Formula; Space group; Case; Theory; Electron work function [eV]
Cd1 O3 Pd1; Cc, No. 9; (010)-oriented surface, 21.3 Å film; DFT (PBE); 6.1
Pd1 Se1 Te1; P3m1, No. 156; (112̄0)-oriented surface, 5.9 Å film; DFT (LDA); 5.2